We ran r2SCAN+rVV10 on orthorhombic Cd3GaSb3 (Pca2_1, #29) and found that its ΔHf is -0.06 eV/atom.

We ran r2SCAN+D4 on tetragonal LiAlSi2O6 (I-4, #82) and found that its mass density is 2.58 g/cm3 and its energy relative to the most stable decomposition products is 56 meV/atom. Measurements on LiAlSi2O6 (spodumene, C2/c) find a density of 3.18 g/cm³ (natural gem).

When cubic CuBeAs (F-43m, #216) is calculated with r²SCAN, the ΔHf is 0.03 eV/atom.

When triclinic Pb2FeOsO6 (P-1, #2) is calculated with r2SCAN+U, the magnetic moment is 0.00 Bohr magnetons per atom.

When orthorhombic Ba3CeTe7 (Imm2, #44) is calculated with HSE, the computed band gap Eg is 0.84 eV.

When rhombohedral Fe2Ni3Pd3 (R-3m, #166) is calculated with r²SCAN, the magnetic moment is 1.23 Bohr magnetons per atom.

We ran PET-MAD, harmonic (on a structure that the potential relaxed and DFT didn't) on rhombohedral Na4LiF5 (R-3m, #166) (element: Li) and found that its lowest Γ-point optical phonon frequency from a machine-learned potential (negative if imaginary) is 87 cm^-1, its ω_max(Γ) (MLIP, no LO-TO splitting) is 519 cm^-1, its lowest phonon frequency at cell-doubling wavevectors from a machine-learning potential (negative if imaginary) is 44 cm^-1, its largest imaginary phonon frequency from a machine-learning potential (given as negative, 0 if none) is 0 cm^-1, its highest phonon frequency from a machine-learned interatomic potential is 525 cm^-1 and its average vibrational frequency calculated with a machine-learned force field is 244 cm^-1.

When orthorhombic CaBiO2I (Amm2, #38) is calculated with r2SCAN+rVV10, the atomic volume is 22.4 Å³ per atom.